Computed values

Compound, Space group, Functional, Remark, Energy of formation [eV/atom], measured
SnIn₂CdP₄, I4̄2m, r2SCAN, -, -0.27, -
PtPdNb₂Ge₂, Pmc2₁, PET-OMat-S (machine-learned potential), -, -0.53, -
CoSi, C2/m, PBEsol, -, -0.59, "CoSi (cubic, P213): formation enthalpy -100.5 kJ/mol"
AlPt₂Co₃, P4/mmm, r²SCAN+rVV10, doubtful: it includes the strain energy of another functional's geometry, -0.19, -